Computed values

| Compound | Space group | System | Theory | Result | measured |
|---|---|---|---|---|---|
| Ta₂VMoP₄ | Pm | under uniaxial strain of +1% in the [010] direction | DFT-PBE | maximum first-shell P–neighbour separation r_max 2.984 Å; average transverse strain -0.215 % | - |
| CuMnSeTe | Cm | - | MACE-MPA-0 (machine-learned potential) | atomic volume 20.4 Å3/atom | - |
| Sc₄AlInN₆ | C2/m | under uniaxial strain of -0.5% in the [010] direction | DFT-PBE | calculated band gap 0.94 eV | - |
| AlN | F-43m | ε_biax = -0.8% in the (001) plane | DFT-r2SCAN | lowest zone-center optical phonon frequency (negative if imaginary) 667.9 cm⁻¹; direction-averaged optical dielectric constant 4.246 | unstrained AlN (zinc blende, F-43m): electronic permittivity = 4.2 |
| Sc₄InN₅ | R-3m | ε_biax = -0.75% in the (0001) plane | DFT-PBEsol | atomic volume 11.3 Å3/atom | - |
| cubic K3ScF6 | Fm-3m | - | DFT-PBEsol | conduction-band effective mass 0.58 mₑ | - |
| WMoSe₄ | P-6m2 | (0001) biaxial strain, ε∥ = +2.4%, ε⊥ = 0 | PBE+D3(BJ) | average nearest-neighbour interatomic distance 2.549 Å; shortest bond length from W to its first coordination sphere 2.552 Å; maximum first-shell W–neighbour separation r_max 2.552 Å | - |
| BiTeI | - | ultrathin sheet, both in-plane lattice constants changed by -0.75% | DFT-PBE | average nearest-neighbour interatomic distance 3.137 Å; thickness between the outermost atoms 3.806 Å; shortest bond length from I to its first coordination sphere 3.281 Å; maximum first-shell I–neighbour separation r_max 3.281 Å | - |